Cleavage along a (100) plane doped with Si at Ge sites in Ge [Fd-3m, #227] (1.55 Si atoms/nm² (1 per 4 primitive surface cells), charge-neutral supercell, cleaved between atomic layers 1.42 Å apart) was studied in PBEsol on rescaled r2SCAN geometries (remark: not checked against measurements; may be of another magnetic state), where its change in unrelaxed cleavage energy per Si atom with respect to the pristine crystal equals 0.48 eV, its critical stress σc for rigid cleavage, estimated at the r²SCAN peak-stress opening equals 21.8 GPa and its relative shift of the maximum traction from the pure-crystal value, estimated at the opening of maximum traction in r2SCAN equals 4.7 %.